{"compound": "YNi₃Al₄O₁₂", "space_group": "Im-3, #204", "method": "r²SCAN", "density [g/cm³]": 5.25, "energy above competing phases [meV/atom]": 53, "cohesive energy [eV/atom]": 5.83}